Within PBEsol, a neutral S-site vacancy (V$_{S}$) in MoNbSSe$_{3}$ (#156) (24-atom simulation cell) (remark: doubtful) is found to have a density of states within about 0.4 eV of the Fermi level of 0.283 states/eV per atom. The (110) face of thortveitite-type Cd$_{2}$As$_{2}$O$_{7}$ (t$_{film}$ = 11.1 Å) was studied in PBE0@PBE, where its computed smallest direct gap equals 4.577 eV. Within PBE, the (11$\bar{2}$0) face of GaInSb$_{2}$ (#156) (t$_{film}$ = 9.1 Å) is found to have an ionization potential of 4.76 eV. Within MACE-MPA-0 (machine-learned potential), the (11$\bar{2}$0) face of 2H-AlP (t$_{film}$ = 3.9 Å) is found to have a surface energy of 0.70 J/m². A neutral C interstitial (C$_{i}$) in HfSi$_{4}$C$_{5}$ (#82) (40-atom cell, chemical potentials of the pure elements) was studied in r2SCAN, where its defect formation energy equals 4.52 eV. A neutral Al-site vacancy (V$_{Al}$) in Al$_{2}$Ga$_{3}$InP$_{6}$ (#115) (24-atom cell, chemical potentials of the pure elements) was studied in PBE (remark: doubtful: it includes the strain energy of another functional's geometry), where its defect formation energy equals 4.66 eV. Substitutional F on the O site (F$_{O}$) (next to 2 Nb and 1 W) in VWNb$_{2}$O$_{8}$ (#10) (site fraction 1/16) was studied in RPBE, where its density of states within about 0.4 eV of the Fermi level equals 0.465 states/eV per atom, its spin polarisation near the Fermi level equals 25.41 %, its net spin moment of the cell equals 2.738 μB and its largest spin moment on one atom equals 1.211 μB. Within optB88-vdW, a neutral S-site vacancy (V$_{S}$) (next to 3 Hf) in NbHfS$_{4}$ (#164) (24-atom simulation cell) is found to have a density of states within about 0.4 eV of the Fermi level of 0.506 states/eV per atom.